Simulation summary

SiI3OCH(CH2N(CH3)2)(CH3) adsorbed on Ni/Si-terminated NiSi(111) precovered with 10.4 O per nm², 1.54 nm² surface supercell by r2SCAN+rVV10//rev-vdW-DF2 (remark: the same calculation in rev-vdW-DF2 missed its lab check on clean surfaces; the surface itself rearranges; the layer rearranges into a lower form than its reference; an adsorbed state may be short-lived; the layer has a lower arrangement that the search missed; may include a further rebuilding of the surface) => chemisorption or physisorption energy (negative if bound) -2.48 eV
MoCl$_4$ adsorbed on Si-terminated Mo$_3$Si(110) precovered with 7.4 Cl per nm², 1.35 nm² surface supercell by RPBE//rev-vdW-DF2 (remark: the same calculation in rev-vdW-DF2 missed its lab check on clean surfaces; the layer rearranges into a higher form than its reference, and a lower one may exist) => chemisorption or physisorption energy (negative if bound) 2.22 eV
adsorbed Ni(CO)$_4$ on the Si-terminated (111) surface of NiSi$_2$ at a preadsorbed Si coverage of 15.6 atoms nm⁻², 1.15 nm² surface supercell by optB88-vdW//rev-vdW-DF2 (remark: the same calculation in rev-vdW-DF2 missed its lab check on clean surfaces) => chemisorption or physisorption energy (negative if bound) -0.42 eV, change in adsorbate binding energy from the clean surface (positive = weakened, negative = strengthened) 0.07 eV
Al(CH3CH(CH2)CH3)3 adsorbed on Al/Ni-terminated NiAl(110) precovered with 1.8 PF3 per nm², 1.64 nm² surface supercell by RPBE//rev-vdW-DF2 (remark: the same calculation in rev-vdW-DF2 missed its lab check on clean surfaces; an adsorbed state may be short-lived) => chemisorption or physisorption energy (negative if bound) 0.66 eV